Calculations on BaMgPd2Zn2 (P-3m1) with r²SCAN yield an average net Bader charge per Ba atom of 1.24 e, an average net Bader charge per Mg atom of 1.57 e, an average net Bader charge per Pd atom of -1.25 e and an average net Bader charge per Zn atom of -0.15 e.

With r2SCAN+rVV10, we obtain for C2H3CuN4 (P21/c) an average net Bader charge per Cu atom of 0.67 e, an average net Bader charge per C atom of 1.31 e, an average net Bader charge per N atom of -1.06 e and an average net Bader charge per H atom of 0.32 e.

With r2SCAN+U+rVV10, we obtain for RbBa2Cr2Cl11 (I4/mmm, tetragonal) an average net Bader charge per Rb atom of 0.91 e, an average net Bader charge per Ba atom of 1.64 e, an average net Bader charge per Cr atom of 1.66 e and an average net Bader charge per Cl atom of -0.68 e.

With r2SCAN+U, we obtain for Gd3FeO6 (Cmc21) an average net Bader charge per Gd atom of 2.15 e, an average net Bader charge per Fe atom of 1.73 e and an average net Bader charge per O atom of -1.36 e.

Calculations on Ca2NCl (R-3m) with r²SCAN yield an average net Bader charge per Ca atom of 1.45 e, an average net Bader charge per N atom of -2.03 e and an average net Bader charge per Cl atom of -0.87 e.

With r2SCAN+rVV10, we obtain for H10B2N2 (Pc, monoclinic) an average net Bader charge per N atom of -1.45 e, an average net Bader charge per H atom of -0.11 e and an average net Bader charge per B atom of 2.00 e.

Calculations on Eu2Si5N8 (Pmn21, orthorhombic) with r²SCAN yield an average net Bader charge per Eu atom of 1.49 e, an average net Bader charge per Si atom of 3.19 e and an average net Bader charge per N atom of -2.37 e.

With r²SCAN, we obtain for Cs4CaU3O12 (Im-3m, cubic) an average net Bader charge per Cs atom of 0.84 e, an average net Bader charge per Ca atom of 1.66 e, an average net Bader charge per U atom of 2.97 e and an average net Bader charge per O atom of -1.16 e.

With r²SCAN, we obtain for ScNi9Al2 (P4/mmm, tetragonal) an average net Bader charge per Sc atom of 1.50 e, an average net Bader charge per Ni atom of -0.62 e and an average net Bader charge per Al atom of 2.02 e.

With r2SCAN+U, we obtain for FeAuO3 (C2/m) an average net Bader charge per Fe atom of 1.89 e, an average net Bader charge per Au atom of 1.21 e and an average net Bader charge per O atom of -1.03 e.

With r2SCAN+rVV10, we obtain for Ag4Cl6F (C2, monoclinic) an average net Bader charge per Ag atom of 0.84 e, an average net Bader charge per Cl atom of -0.45 e and an average net Bader charge per F atom of -0.68 e.

With r²SCAN, we obtain for Nb3AsSe3 (P63/m) an average net Bader charge per Nb atom of 1.27 e, an average net Bader charge per As atom of -1.20 e and an average net Bader charge per Se atom of -0.87 e.